Q: What does DFT (r2SCAN) give for GeLa2Ni2 (C2/c)?
A: The density of electronic states at ε_F is 0.40 per eV per atom.

Q: What does r²SCAN+rVV10 give for ordered K0.5Li0.5Se (I-42d)?
A: The absorption cross section per unit volume of a small sphere in water from 400 to 700 nm is 14 μm²/μm³ and the absorption cross section per unit volume of a small sphere in water from 700 to 1350 nm is 27 μm²/μm³.

Task: estimate the DFT (r2SCAN) result for AlGa3Sr (I4mm).
Answer: perceptual lightness L* 81, CIELAB a* 1, CIELAB yellow-blue coordinate b* -2 and chroma C* 2

Q: What does hybrid DFT (HSE06) give for As4Au4Ba3 (C2/m)?
A: The calculated band gap with SOC is 0.00 eV.

Task: estimate the DFT (r2SCAN) result for Hf6PtTe2 (P-62m).
Answer: shear modulus G 60.7 GPa, Young modulus 158 GPa, Poisson's coefficient ν 0.31, crystal density 13.3 g/cc, bulk modulus 136 GPa and A_U 0.06

Q: What does r²SCAN+rVV10 give for Ni2SnSe3 (R-3m)?
A: The density of electronic states at ε_F is 0.42 per eV per atom.

Q: What does DFT (r2SCAN) give for La2RhZn (P2/m)?
A: The occupation n_5d per La atom is 2.4, the occupied La 5d band center relative to the Fermi level is -2.00 eV, the occupation n_4f per La atom is 0.2, the occupied La 4f band center relative to the Fermi level is -1.67 eV, the occupation n_4d per Rh atom is 8.4 and the occupied Rh 4d band center relative to the Fermi level is -2.38 eV.

Task: estimate the r²SCAN+rVV10 result for Y3Sn5Bi2 (Cmmm).
Answer: density of electronic states at ε_F 0.42 per eV per atom

Q: What does r²SCAN+U give for CoO6SeSr (C2)?
A: The n-type DOS effective mass is 5.8 m_e, the conduction band effective density of states N_c at 300 K is 3.5e+20 cm⁻³, the CB1–CB2 separation within the CBM spin channel is 0.79 eV, the spin splitting between the conduction band edges is 0.32 eV, the hole mass is 3.6 m_e and the density-of-states mass m_d* for holes is 2.1 m_e.

Q: What does r²SCAN+U give for MgO24S6V3 (P1)?
A: The electron effective mass at 24° from the b axis is 45 m_e.

Task: estimate the DFT (r2SCAN) result for La2Ni4SbAs3 (P-4m2) (remark: metallic, and in good metals electrons carry most of the heat).
Answer: K/G 2.35, longitudinal sound velocity v_L 4.81 km s⁻¹, transverse acoustic velocity 2.50 km s⁻¹, Debye sound velocity v_D 2.80 km s⁻¹, Θ_D 319 K and minimum lattice thermal conductivity 0.80 W/m·K

Task: estimate the hybrid DFT (HSE06) result for AsBrCd (P2_1/m).
Answer: calculated minimum direct band gap 0.93 eV and calculated band gap with SOC 0.87 eV

Task: estimate the r²SCAN+U result for Ac3FeGa2O9 (P-3m1).
Answer: energy above hull (E_hull) 10 meV per atom, crystal density 9.11 g/cc and formation energy per atom including spin-orbit coupling -2.968 eV atom⁻¹

Task: estimate the DFT (r2SCAN) result for IrNi3Si4Y2 (P-4m2).
Answer: first-neighbor distance r(Ni–Si) 2.30 Å, first-neighbor distance r(Ir–Si) 2.38 Å and first-neighbor distance r(Y–Ni) 3.00 Å

Task: estimate the DFT (r2SCAN) result for In5RhSc (P4/mmm).
Answer: first-neighbor distance r(Rh–In) 2.73 Å, shortest In–In bond length 2.99 Å and first-neighbor distance r(Sc–In) 3.14 Å

Q: What does DFT (r2SCAN) give for AgSbSiO5 (Pnna)?
A: The atomic volume is 13 Å^3/atom.